First-principles data

- Zn3CdS3Te (space group Cm), uniaxial strain ∥ [100]: -1.5%: DFT (PBEsol) computed smallest direct gap 0.290 eV
- wurtzite ZnO (space group P63mc), -0.8% biaxial strain in the (10-10) plane: AM05 computed smallest direct gap 1.003 eV; vs experimental value: unstrained ZnO (P63mc): band gap = 3.2 eV (300 K)
- Al2Ga2P3Sb (space group C2): DD-RSH-CAM computed smallest direct gap 1.762 eV
- GaAlN2 (space group P-4m2), +1.6% biaxial strain in the (001) plane: hybrid DFT (HSE06) computed smallest direct gap 3.983 eV, energy relative to the unstrained cell 4.713 meV/atom, mean in-plane stress, positive in tension 4.256 GPa
- PbLaO2Cl (space group I4mm): DD-r²SCANH computed smallest direct gap 5.226 eV
- Al4CdP4Te (space group R3m), [11-20] axis strained by +2%, remaining dimensions unchanged: HISS computed smallest direct gap 1.911 eV, energy relative to the unstrained cell 4.025 meV/atom, uniaxial stress, positive in tension 2.816 GPa
- Zn3Mg2STe4 (space group R3m): r²SCAN+SOC computed smallest direct gap 0.880 eV
- V2MgO6 (space group C2/m): RS-DDH computed smallest direct gap 5.216 eV